Computed values

formula & space group & case & method & remark & substitution energy [eV] \\
\hline
VSi2 (vanadium disilicide) & #153 & Bi-on-vanadium substitution, 1 out of 9 & MACE-MPA-0 (machine-learned potential) & - & 6.51 \\
InAl3As2Sb2 & P3m1 & Sn substituting for As (next to 4 Al), 1 in 8 & DFT-HSE06 & doubtful: it includes the strain energy of another functional's geometry & 1.86 \\
InGa3Te3Se & #156 & As-on-Se substitution, 1 out of 4 & HSE06+D3(BJ) & doubtful: it includes the strain energy of another functional's geometry & 1.65 \\
tetragonal perovskite SRO & #140 & Ge-on-O substitution (6-fold site), 1 out of 24 & BEEF-vdW & doubtful: it includes the strain energy of another functional's geometry & 6.00 \\
chalcopyrite ZnSiP2 & I-42d & Mn substituting for Si, 1 in 10 & DFT-r2SCAN & - & 1.24 \\
WZ indium phosphide & - & Hg-on-In substitution, 1 out of 24 & BEEF-vdW & doubtful: it includes the strain energy of another functional's geometry & 1.82 \\
Mn5Si3-type Y5Si3 & - & Sr-on-Y substitution (15-fold site), 1 out of 20 & DFT-PBEsol & - & 1.12 \\
PbSnSe2 & #166 & Br-on-Se substitution (next to 6 Pb), 1 out of 16 & DFT-HSE06 & - & 0.26 \\